A neutral Zr interstitial in Hf2Zr2Co2In5 (space group P2/m) (33-atom cell) was studied in PBEsol, where its N(E) within ~0.4 eV of EF equals 0.569 states/eV per atom.
A neutral Ag(i) center in monoclinic SrAg6Zn6 (space group C2/m, #12) (supercell size: 26 atoms) was studied in optB86b-vdW, where its N(E) within ~0.4 eV of EF equals 0.313 states/eV per atom.
Within TM, Ta2PdSe6 (space group C2/m) is found to have a N(E) within ~0.4 eV of EF of 0.181 states/eV per atom.
cubic HfV (space group Pm-3m, #221) was studied in LDA, where its N(E) within ~0.4 eV of EF equals 2.147 states/eV per atom, its spin polarization around the Fermi energy equals -4.65 % and its maximum local spin moment equals 0.709 μ_B.
A neutral V(Cu) center (site 1 of 4) in trigonal HfCu8In3 (space group P3m1, #156) (supercell size: 36 atoms) was studied in r²SCAN+SOC, where its N(E) within ~0.4 eV of EF equals 0.322 states/eV per atom.
Within HISS, NiAs-type NiTe (space group P63/mmc, #194) is found to have a N(E) within ~0.4 eV of EF of 0.454 states/eV per atom.
triclinic SbP (space group P-1, #2) was studied in LDA, where its N(E) within ~0.4 eV of EF equals 0.227 states/eV per atom.
orthorhombic Sn3Ge2 (space group F222, #22) was studied in r²SCAN+SOC, where its N(E) within ~0.4 eV of EF equals 0.061 states/eV per atom.
Hf2Pt2Se3Te5 (space group Cm) was studied in HSE12s, where its N(E) within ~0.4 eV of EF equals 0.117 states/eV per atom.
Within optB88-vdW, Ga3B2P3Sb2 (space group R3m) is found to have a N(E) within ~0.4 eV of EF of 0.126 states/eV per atom.
Within PBEsol, tetragonal Hf2Ge (space group I4/mcm, #140) is found to have a N(E) within ~0.4 eV of EF of 0.440 states/eV per atom.
Within HSEsol, an Al(Ni) center in tetragonal MgNiSi (space group P4/nmm, #129) (1/8 substitution) is found to have a N(E) within ~0.4 eV of EF of 0.344 states/eV per atom.
Within r²SCAN+SOC, a Lu(Ti) center (15-fold site) in hexagonal Ti5Ge3 (space group P63/mcm, #193) (1/20 substitution) is found to have a N(E) within ~0.4 eV of EF of 0.662 states/eV per atom.
A La(Ba) center (next to 4 Al and 8 Ga) in orthorhombic Ba2Ga3Al (space group Fmmm, #69) (1/8 substitution) was studied in r2SCAN, where its N(E) within ~0.4 eV of EF equals 0.569 states/eV per atom.
A Na(Al) center in B8 AlP (1/24 substitution) was studied in r2SCAN (remark: doubtful), where its N(E) within ~0.4 eV of EF equals 0.232 states/eV per atom.
Within r²SCAN-L, a neutral Zr vacancy (14-fold site) in Zr5Al2Sn (space group Fmmm) (32-atom cell) is found to have a N(E) within ~0.4 eV of EF of 1.057 states/eV per atom.